Simulation summary

* Cs3Na3As2 in R-3m, Si substituting for As, 1 in 8: DFT-r2SCAN (remark: doubtful: the cell's symmetry or starting geometry may have kept it from a lower structure) theoretical energy gap between occupied and unoccupied states 0.000 eV
* Zn₄Hg₂S₃Se₃ in P1, neutral native S interstitial, supercell of 24 atoms: DFT-HSE06 theoretical largest spacing between adjacent energy levels near the Fermi level 1.543 eV, theoretical energy gap between occupied and unoccupied states 1.543 eV
* magnesium aluminum selenide MgAl₂Se₄ in R-3m, two-dimensional crystal, 1-layer: HSE03+SOC IP 5.2 eV
* WMoGe4 in Cmmm, (010) surface, 16.4 Å film: r2SCAN+SOC surface formation energy 1.6 J/m^2
* CdTlFBr₂ in P2₁/m: rev-vdW-DF2 (remark: doubtful) orientationally averaged effective hole mass (harmonic average) 1.351 m_0
* ordered GeS₀.₂₅Se₀.₇₅ in P2₁/m, two-dimensional crystal, 2L: r2SCAN+rVV10 orientationally averaged effective hole mass (harmonic average) 1.755 m_0
* scandium indium bismuth oxide Sc₄InBiO in P2₁/m, Sb-for-Sc substitution (site 1 of 3), 1/16 substitution: DFT-HSE06 (remark: doubtful: it includes the strain energy of another functional's geometry) energy of substitution 1.4 eV
* RbLiCl2 in P4/nmm, (100) surface, 11.8 Å film: DFT-r2SCAN electron affinity χ 1.0 eV
* lead tin selenide Pb₃SnSe₄ in I4/mmm, (100) surface plane, thickness t = 6.1 Å: DFT-HSE06 theoretical band gap 1.7 eV
* strontium yttrium selenide SrY₄Se₅ in R-3m, Lu-for-Y substitution (site 2 of 2), doped with 25% lutetium: DFT (LDA) density of states within about 0.4 eV of the Fermi energy 0.422 states/eV per atom
* B1 AmP: DFT (LDA) density of states within about 0.2 eV of the Fermi energy 1.649 states/eV per atom, mean Fermi speed 1.602 10⁵ m/s, spin polarisation in the vicinity of the Fermi level 96.56 %, largest local spin magnetic moment μ_spin 5.672 μ_B
* Th₂NSbO in I-4m2, (100) surface plane, thickness t = 6.0 Å: DFT-PBEsol E_vac − E_F 2.6 eV
* intermetallic V₅Cu in P2/m: DFT-PBEsol (remark: doubtful: it relaxed to a cell whose proportions differ from the given one's by over 8%) bulk elastic modulus 193 GPa
* intermetallic Ir₇Rh₂ in P-31m, (0001) surface plane, thickness t = 13.2 Å: DFT-HSE06 theoretical band gap 0.0 eV
* β-cristobalite SiO₂ in I-42d, Na-for-Si substitution, 1/16 substitution: DFT-PBEsol unit cell dimension a 5.068 angstrom, c lattice constant 7.455 angstrom, average of the 4 shortest interatomic distances from the doping site 2.186 angstrom, relative change in volume per atom 5.066 %
* Sr3AgIn, (001) film, about 11 Å thick ({110} on the underlying tetragonal axes), with Ga for the outermost In: DFT-HSE06 E_vac − E_F 2.9 eV
* copper hafnium phosphide CuHfP₂ in P4/nmm, Zn-for-Cu substitution, 1/8 substitution: r2SCAN+rVV10 density of states within about 0.4 eV of the Fermi energy 0.272 states/eV per atom
* Ca3PtNi8 in R-3m, Ba substituting for Ca (20-fold site), 1 in 9: DFT-r2SCAN energy of substitution 1.3 eV
* intermetallic UPt₂Sn in P6₃/mmc, (11-20) surface plane, thickness t = 8.3 Å: MACE-MPA-0 (machine-learned potential) surface formation energy 1.1 J/m^2
* intermetallic LuNiIn in P-62m: DFT-PBEsol density of states within about 0.4 eV of the Fermi energy 0.653 states/eV per atom
* yttrium cobalt silicide YCo₉Si₂ in I4₁/amd, Zn-for-Si substitution, 1/4 substitution: DFT-r2SCAN density of states within about 0.4 eV of the Fermi energy 0.934 states/eV per atom, spin polarisation in the vicinity of the Fermi level -57.22 %, total magnetic moment per cell 25.85 μ_B, largest local spin magnetic moment μ_spin 1.749 μ_B
* Ca2Pd4Ga3Si in P-4m2, Pt substituting for Pd (site 1 of 3), 25% Pt: DFT-HSE06 density of states within about 0.4 eV of the Fermi energy 0.368 states/eV per atom
* intermetallic Au₃Cu₂ in I4/mmm, (110) surface plane, thickness t = 8.0 Å: BEEF-vdW E_vac − E_F 5.1 eV
* CdS in Pmmn, As substituting for S (site 1 of 2), 1 in 12: DFT-PBEsol (remark: doubtful) total magnetic moment per cell 0.331 μ_B, largest local spin magnetic moment μ_spin 0.088 μ_B
* pyrite-type PdS2 in Pa-3: TPSS (remark: doubtful: it includes the strain energy of another functional's geometry) enthalpy of formation -0.1 eV/atom [experimental value: PdS2 (Pbca): formation enthalpy = -19.4 kcal/mol, or -0.28 eV/atom (298 K)]
* calcium magnesium aluminum nitride CaMg₂Al₂N₄ in Cm, neutral Al monovacancy (site 2 of 2), 27-atom supercell, elemental reference states: DFT (LDA) (remark: doubtful: it includes the strain energy of another functional's geometry) defect formation energy 9.1 eV
* Sc7CoCl12 in R-3, Ca substituting for Sc (next to 5 Cl and 1 Co), 1 in 14: r2SCAN+rVV10 theoretical largest spacing between adjacent energy levels near the Fermi level 0.249 eV, theoretical energy gap between occupied and unoccupied states 0.249 eV
* CaZrIr2 in P4/mmm, (110) surface, 6.8 Å film: r2SCAN+SOC E_vac − E_F 3.8 eV
* Pd5In2Ge in Pbam, Si substituting for In, 1 in 8: DFT-r2SCAN energy of substitution 0.1 eV
* CoCu in R-3m, (11-20) surface, 3.7 Å film: DFT-HSE06 magnetization M 1.0 Bohr magnetons per atom
* TiCs₂ClBr₅ in I4mm, (100) surface plane, thickness t = 7.5 Å: DFT (LDA) (remark: doubtful: it includes the strain energy of another functional's geometry) surface formation energy 0.1 J/m^2
* intermetallic Ca₂In₂Bi₃ in C2/m, (110) surface plane, thickness t = 8.7 Å: PET-OMAD-S (machine-learned potential) (remark: doubtful) surface formation energy 0.4 J/m^2